Calculated properties

## CoH(PF3)4/SiH3CH3 thermal ALD of CoSi2 (CoH(PF3)4 dosed first) on Co/Si-terminated CoSi2(110), doses: 10 Pa for 2 s then 100 Pa for 10 s, with 5 s purges
a mean-field microkinetic model on r2SCAN+rVV10//rev-vdW-DF2 (worse than guessing on published processes) results
remark: this model missed its lab check; growth from the precursor alone may be false; some by-products' volatility is assumed; saturation is unsure, as dense layers rebuild the surface; no growth of CoSi2, with solid C favoured; that may be false, as this functional puts deposition too far uphill
net growth per cycle (GPC) of Co at 100 °C: 0.00 atoms/nm²
net growth per cycle (GPC) of Si at 100 °C: 0.00 atoms/nm²
net growth per cycle (GPC) of Co at 200 °C: 0.00 atoms/nm²
net growth per cycle (GPC) of Si at 200 °C: 0.00 atoms/nm²
net growth per cycle (GPC) of Co at 300 °C: 0.00 atoms/nm²
net growth per cycle (GPC) of Si at 300 °C: 0.00 atoms/nm²